First-principles data

formula  system  functional  length of the new magnesium–bromine bond in the reaction product [Å]
clean MgO(100) surface  etch step *Mg + *OH + HBr(g) → *Mg-Br + H2O(g) (HBr turning OH into H2O; once the site has reacted with 1 HBr), 1.41 nm² cell  r2SCAN+rVV10  2.67